{"formula": "Na2VBr2Cl2", "sg": "Cmmm", "xc": "r2SCAN+U+rVV10", "formation enthalpy [eV atom⁻¹]": -1.71}
{"formula": "Cs2RbBiF6", "sg": "Fm-3m", "xc": "r2SCAN, of the electrons alone, at long wavelengths", "refraction index": 1.500, "birefringence": 0.000}
{"formula": "Pt3Ga2Al4", "sg": "P-3m1", "xc": "r2SCAN", "calculated bandgap energy [eV]": 0.00}
{"formula": "CaN8", "sg": "I4/mmm", "xc": "r2SCAN", "volume per atom [Å3/atom]": 19.1}
{"formula": "RbTa3O6", "sg": "P-62m", "xc": "r2SCAN+rVV10", "total magnetic moment per atom [μB/atom]": 0.00}
{"formula": "LuMn2B6", "sg": "Immm", "xc": "a learned potential, quasi-harmonic to first order, on a structure that the potential relaxed and DFT didn't", "MLIP-predicted c-axis CTE at 300 K [10⁻⁶/K]": 3.3}
{"formula": "RhTe6I3", "sg": "R-3c", "xc": "r2SCAN+D4, averaged at 300 K", "direction-averaged hole mass [mₑ]": 0.57}
{"formula": "LuYBi2", "sg": "R-3m", "xc": "PBEsol", "phonon-limited resistivity along the most conductive direction at 300 K [μΩ·cm]": 19.70, "maximum-to-minimum directional resistivity ratio": 1.01, "phonon-limited electrical resistivity at 77 K from the Ziman formula [μΩ·cm]": 3.73, "phonon-limited temperature coefficient of resistivity α (300 K) [% per K]": 0.35, "electron mean free time in the Drude model at 300 K [fs]": 33.0, "Drude plasma frequency ωp from PBEsol [eV]": 2.74}